Calculated properties

[HSE06] amorphous La2O3, Si on La's site, mean over sites (remark: this method failed its lab check; a learned potential made the glass; the carrier often lies away from the defect): (+/0) donor level above the valence band = 4.01 eV, (+/0) donor level below the conduction band = 0.76 eV, (0/-) acceptor level above the valence band = 4.14 eV, (0/-) acceptor level below the conduction band = 0.64 eV
[HSE06] a-Si0.3636N0.1818O0.4545, Ni replacing Si, ⟨…⟩ over sites (remark: this method failed its lab check in oxides; a learned potential made the glass; HSE06 spreads holes too much in silica): (0/-) acceptor level above the valence band = 1.01 eV, (0/-) acceptor level below the conduction band = 4.44 eV, (-/2-) double acceptor level above the valence band = 2.78 eV, (-/2-) double acceptor level below the conduction band = 2.67 eV
[r2SCAN] amorphous AlN, Ta on Al's site, mean over sites (remark: the same calculation in HSE06 failed its lab check in oxides; a learned potential made the glass): (2+/+) double donor level above the valence band = 1.52 eV, (+/0) donor level above the valence band = 1.95 eV, (0/-) acceptor level above the valence band = 2.63 eV, (2+/0) transition level above the valence band = 1.74 eV
[r2SCAN] a-Zr0.3333O0.6667, interstitial Fe, ⟨…⟩ over sites (remark: the same calculation in HSE06 failed its lab check; a learned potential made the glass): (4+/3+) transition level above the valence band = 0.28 eV, (3+/2+) triple donor level above the valence band = 1.43 eV, (2+/+) double donor level above the valence band = 2.65 eV, (+/0) donor level above the valence band = 3.48 eV